First-principles data

ordered Cd₀.₅Zn₀.₅Se₀.₅Te₀.₅ (#160) by PET-OMAD-S (machine-learned potential) => mean atomic volume 28.0 Å³ per atom
ordered Cd₀.₂₅Hg₀.₇₅S₀.₂₅Se₀.₂₅Te₀.₅ (#8) by PET-OMAD-S (machine-learned potential) => E_form -0.22 eV/atom
Ca₂LaTaO₆ (calcium lanthanum tantalum oxide) (#148) by r²SCAN => harmonic average of the effective mass of holes over crystal directions 2.873 mₑ
intermetallic Ta₃In (#123), +1.2% biaxial strain in the (100) plane by MS2 => mean atomic volume 18.6 Å³ per atom